DFT results

Crystal, Symmetry, Case, Method, Remark, Result
tetragonal SrTiO3, I4/mcm, "Ni on Ti's site, charge -2, spin 1, about C4h symmetry, nucleus: Ni with 6 O at 2.04 Å, part of the defect and with the most spin", DD-PBE0 on HSE06 geometries, "transition-metal guests' couplings missed their lab check; much of the isotropic part may be the PAW potential's error; some of the distortion may be the host's own; the orbital term is left out, and may be large", isotropic ⁶¹Ni hyperfine interaction 70.0 MHz
β-Ga2O3, -, "Fe_Ga, charge -1, spin 2, on the Ga site with 6 O at a mean 2.00 Å, about Cs symmetry, nucleus: Ga with 4 O at 1.81 to 1.87 Å, 3.34 Å from the atom with the most spin, mean of 2 alike", DFT-HSE06, the isotropic part lacks core polarization, Fermi contact term for ⁶⁹Ga 9.01 MHz; dipolar hyperfine coupling T(⁶⁹Ga) (A∥ = A_iso + 2T) 0.60 MHz
reaction Ru(tmm)(CO)2* → Ru(CO)2* + tmm* on Al/Ru-terminated RuAl(110), -, tmm: trimethylenemethane, r2SCAN+rVV10//rev-vdW-DF2, the same calculation in rev-vdW-DF2 missed its lab check; the slab's lower magnetic state isn't used, "E_TS − E_IS, with the adsorbed reactant as initial state 0.72 eV"
missing O atom near the interface of noncrystalline Al2O3 with the β-Ga2O3(-201) surface, -, "a-Al2O3 side, 3.1 Å from interface 1, site with 3 Al nearest neighbors", TASK, one site in one model; a lower structure may be missing; the same calculation in HSE06 missed its lab check, effective correlation energy U for defect charge q = +1 -0.83 eV
H diffusion along the Σ19 (116)[1-10] symmetric tilt grain boundary in bcc Mo, -, -, RPBE, the same calculation in r2SCAN missed its lab check, segregation energy referenced to the solute's lowest-energy site in bulk Mo (negative values favor segregation) -0.90 eV
WO3, P21/c, "Se on O's site, on the 4e site with 2 W neighbours at a mean 1.97 Å", r2SCAN with HSE06 band edges, a lower state may be missing, "ZPL position for hole capture by a center of charge 0 2.35 eV; Franck–Condon relaxation energy on hole trapping by the 0 charge state 0.88 eV; ⟨ħω⟩ (h⁺ capture, initial q = 0) 60 meV; classical activation barrier to radiationless hole capture at a centre of charge 0 0.62 eV; PL FWHM (300 K, hole capture, initial charge 0) 0.60 eV"
A-La2O3, -, "Hf_La-F_O, charge -1, spin 1/2, on the O site with 6 La at a mean 2.73 Å, about C1 symmetry, nucleus: La with 7 O at 2.39 to 2.99 Å, 3.75 Å from the atom with the most spin", DFT-HSE06, the cell is far too small for this state, local spin population from Voronoi analysis 0.115 electrons; integrated s spin density inside the atomic PAW sphere 0.001 electrons; PAW-sphere p spin population of the atom 0.005 electrons; atomic d spin population ρ_d (PAW sphere) 0.043 electrons; N_f↑ − N_f↓ in the atom's PAW sphere 0.010 electrons
pristine Si(001)(2×1), -, "band of the wag of NH2 bonded to Ge (mixed with the Ge-N stretch of NH2 bonded to Ge; one mode per cell) at the reacting site after the step NH3(g) → NH2* + H* (at neighbouring atoms of two dimers in one row (bare Ge and bare Ge)), slab model with a cell area of 2.4 nm²", r2SCAN+rVV10, the product may have lower forms, harmonic vibrational frequency 681 cm⁻¹